With a learned potential, in random cells that it relaxed and DFT didn't, we obtain for Mg₄CoO₅ (I4/m, tetragonal) (pair: Co Mg) an ordering energy by a learned potential, in cells that it relaxed and DFT didn't of 0.0 meV per atom. With a learned potential, in random cells that it relaxed and DFT didn't, we obtain for YScPt₂ (Pmn2₁, orthorhombic) (pair: Sc Y) an ordering energy by a learned potential, in cells that it relaxed and DFT didn't of 18 meV per atom.